optB88-vdW//rev-vdW-DF2 run on BN* on Si-terminated NbSi2(10-12) (remark: the same calculation in rev-vdW-DF2 missed its lab check) finished: formation energy w.r.t. BH3(g) + NH3(g) + H2(g) = -1.41 eV